Task: estimate the PBEsol on r2SCAN geometries result for the antiphase domain boundary on (110) in indium monoantimonide (F-43m) (offset in-plane from the ideal structure, fixed normal stress giving 3% compressive strain along the normal, incl. work against it) (remark: not checked against measurements).
Answer: fault energy 195 mJ/m²

Task: estimate the PBEsol on r2SCAN geometries result for the extrinsic stacking fault on (0001) in Os (P63/mmc) (remark: not checked against measurements).
Answer: fault energy 1199 mJ/m²

Q: What does PBEsol on r2SCAN geometries give for the cubic stacking band of 4 layers on (0001) in indium monophosphide (P6<sub>3</sub>mc) (two-interface total) (remark: not checked against measurements)?
A: The fault energy is -42.4 mJ/m².

Task: estimate the LDA on r2SCAN geometries result for the shifted (110) antiphase boundary in aluminium nitride (F-43m) (translated along the interface relative to the ideal geometry) (remark: not checked against measurements).
Answer: fault energy 1178 mJ/m²